transition-state theory on rev-vdW-DF2//r2SCAN+rVV10 (no better than guessing on published processes) gives the initial uptake of HfCl4 after the inhibitor butylphosphonic acid (100 Pa; a layer with a one-molecule gap in each cell wherever it stays, which leaves SiOCH with none) on bare Cu(111) versus methylated amorphous SiO2 (a model of SiOCH), with 2.8 Si-CH3 and 1.4 OH per nm² (precursor at 10 Pa) (remark: this method missed its lab check on sticking probabilities; first steps on ideal surfaces, not a film's selectivity; one patch of a glass that a learned potential made; the slab may have a lower form; this approach missed its lab check on selectivity; uptake on Cu(111) is rough) a log10 of the uptake rate ratio of Cu(111) to SiOCH at 150 °C of -12.5, a log10 of the uptake rate ratio of Cu(111) to SiOCH at 250 °C of -10.1 and a log10 of the uptake rate ratio of Cu(111) to SiOCH at 350 °C of -8.5.